Calculated properties

Formula, Symmetry, Case, Theory, Shear modulus G [GPa], E-modulus [GPa], expt.
monoclinic NaB₃O₅, P2₁, -, r2SCAN+rVV10, 52, 131, -
tetragonal ThIr₂Sn₂, P4/nmm, -, DFT-r2SCAN, 30, 84, -
RbMnF3, P63/mmc, -, r2SCAN+U, 23.4, 61.4, "RbMnF3 (cubic perovskite, Pm-3m): shear modulus = 34.1 GPa (295 K, Hill average of single-crystal elastic constants, ultrasonic pulse)"
Gd2In, P63/mmc, -, DFT-r2SCAN, 26, 67, -
tetragonal NaLuF₄, I4₁/amd, -, DFT-r2SCAN, 40, 103, -
orthorhombic TlHgBr₃, Pnma, -, r2SCAN+rVV10, 7, 19, -
RbLu2Cl6, Fm-3m, -, DFT-r2SCAN, 19, 49, -
LuOs2, P63/mmc, no spin, DFT-r2SCAN, 56, 157, -
orthorhombic ScRuZn, Cmcm, -, DFT-r2SCAN, 35, 96, -
trigonal LiCdAlF₆, P312, -, r2SCAN+rVV10, 11.2, 30.1, -
hexagonal Ca₂Ag₃Pb, P6̄m2, -, DFT-r2SCAN, 23, 59, -
cubic CsHgBr₃, Pm3̄m, -, r2SCAN+rVV10, 12, 31, -
tetragonal Zr₂Ni₂Sn, P4/mbm, -, DFT-r2SCAN, 66.9, 174, -
orthorhombic ScW₃Re₂B₄, Pmmm, -, DFT-r2SCAN, 188, 471, -
orthorhombic KTi₂VO₆, Cmcm, -, r2SCAN+rVV10, 32, 83, -
orthorhombic Mg₂RhB₂, Immm, -, DFT-r2SCAN, 72, 186, -
orthorhombic ZrSiH, Cmcm, -, DFT-PBE, 49, 131, -
rhombohedral SbAs, R3m, -, DFT-r2SCAN, 24, 60, -
B20 RhGe, P213, -, DFT-r2SCAN, 52.3, 133, -
TiMnP, P-62m, -, DFT-r2SCAN, 113, 263, -
orthorhombic EuPtCd, Pnma, -, DFT-r2SCAN, 28, 74, -
RbBeAs, C2/m, -, r2SCAN+rVV10, 15.3, 38.8, -
tetragonal CaPtZn₄Si₂, P4/mmm, -, DFT-r2SCAN, 31, 83, -
tetragonal NiPtSi, P4/nmm, -, DFT-r2SCAN, 77.7, 209, -
tetragonal BaCaBe₄N₄, P4/nbm, -, r2SCAN+rVV10, 71, 177, -
monoclinic Ca₂P₂S₆, P2₁/c, -, DFT-r2SCAN, 20, 51, -
tetragonal YAu₂Si₂, I4/mmm, spin-restricted, DFT-r2SCAN, 49, 130, -
orthorhombic EuRhAs, Pnma, -, DFT-r2SCAN, 43, 110, -
tetragonal BeMnGeTe₄, I4̄, -, r2SCAN+rVV10, 19.8, 50.4, -
tetragonal Hf₃Te₂, I4/mmm, -, DFT-PBE, 22, 54, -
tetragonal Na₃PS₄, -, -, r2SCAN+rVV10, 9.3, 25, -
ilmenite-type LiAsO₃, R3̄, -, DFT-r2SCAN, 53, 137, -